Simulation summary

Compound, Symmetry, Case, Functional, Remark, Lattice thermal conductivity at room temperature with defect scattering from force-constant changes only (defect mass neglected) [W m-1 K-1]
3C-SiC, No. 216, "Ta at an interstitial site, charge state +3, free-carrier scattering neglected, defect concentration 1 × 10²⁰ cm⁻³", HSE06 (partly with r2SCAN force constants) + T-matrix and Boltzmann transport, "the same calculation in r2SCAN missed its lab check on dopants that give free carriers; the defect's scattering is probably a little low; may not be converged in the phonon mesh; from a small supercell, whose images affect the defect strongly; rough, as a distortion around the defect is nearly unstable", 183